formula & space group & theory & calculated band gap E$_g$ [eV] \\
\hline
Cd5Cu & P4/mmm & hybrid DFT (HSE06) & 0.0 \\